* Sn3In2S7 (P21/m, no. 11): DD-r2SCANH with spin-orbit coupling calculated E_g 1.1 eV
* Sr2Sb2O7 (Imma, no. 74): HSE (remark: or more) smallest HSE06-calculated vertical energy difference between the electron band and the next band near the CB edge 3 eV
* Y2Se(10-14) slab (R-3m, no. 166): r²SCAN vacuum work function 2.9 eV
* GaPd2Y (Pnma, no. 62): Meep, on r2SCAN 193 nm extinction ratio as a wire-grid polarizer 15.3 dB, TM transmittance of the wire-grid polarizer at 193 nm 26 %
* half-Heusler LuPdSb (F-43m): r²SCAN mean atomic volume 23 Å³/atom
* MgCl2O8 (P21/c, no. 14): r²SCAN net magnetization 0.0 Bohr magnetons per atom
* YWN2 (P-1), carriers: electrons: HSE06 with spin-orbit coupling where it matters, at 300 K conduction-band DOS effective mass from HSE06 0.73 m0
* Zn2MgS3 (Cmc21, no. 36): r²SCAN κ_lat along the a axis at 300 K from the phonon Boltzmann equation in r2SCAN 14.50 W m-1 K-1, κ_ph(300 K) parallel to b from the Peierls–Boltzmann equation at the r²SCAN level 15.51 W m-1 K-1, lattice thermal conductivity κ_L in the c direction at 300 K from the phonon BTE with the r2SCAN functional 16.81 W m-1 K-1, MFP below which phonons contribute 50% of κ_lat at 300 K (r²SCAN, BTE) 286.7 nm, average lattice thermal conductivity κ_L at 300 K without isotope scattering (Boltzmann transport equation, r2SCAN) 16.07 W m-1 K-1, 4-phonon to total scattering rate ratio for heat-carrying modes (phonon BTE, r2SCAN, 300 K) 10.0 %